amorphous Ga-Zn oxide (Ga:Zn = 5:1), Ga atom (bonded to 4 O; 3.59 Å from the defect) at an O vacancy holding one H (charge -1; as H on metal; the missing O was bonded to 3 Ga; nearest metals Ga at 1.8 Å, Ga at 1.8 Å, Ga at 1.9 Å, Zn at 3.6 Å and Ga at 3.6 Å); r2SCAN meta-GGA (remark: not checked against measurements; a learned potential made the glass; metals trap two of the electrons; without the cell's charged background, about 0.2 eV higher per unit of positive charge; with the core hole its sign may differ); initial-state contribution to the Ga 1s binding energy shift from the average over Ga atoms in the defect-free film -0.06 eV; initial-state Ga 1s core-level shift (CLS) from the same atom's binding energy in the pristine structure -0.10 eV